DFT results

Within PBEsol, InAl2P2Sb in I-4m2 (at 4 GPa) is found to have a lowest zone-center optical phonon frequency (negative if imaginary) of 60.74 cm⁻¹, an average lattice thermal conductivity at 300 K of 21.94 W/(m K), a basal-plane (⊥ c) lattice thermal conductivity at T = 300 K of 24.69 W/(m K) and a Tr(κ_L)/3 at 300 K with zero isotopic mass variance of 22.11 W/(m K).

Within r2SCAN, ordered RuGe₀.₂₅Si₀.₇₅ in R3, No. 146 (under 8 GPa) is found to have a lowest zone-center optical phonon frequency (negative if imaginary) of 159.6 cm⁻¹, an average lattice thermal conductivity at 300 K of 13.77 W/(m K), a basal-plane (⊥ c) lattice thermal conductivity at T = 300 K of 13.34 W/(m K), a lattice thermal conductivity parallel to c (300 K) of 14.63 W/(m K) and a Tr(κ_L)/3 at 300 K with zero isotopic mass variance of 14.25 W/(m K).